Calculated properties

r2SCAN meta-GGA gives BaMg3Pb2 (C2/m) an atomic volume of 30.1 A^3/atom.
r2SCAN meta-GGA gives Ca2PdIn3 (Pmm2) an atomic volume of 25.2 A^3/atom.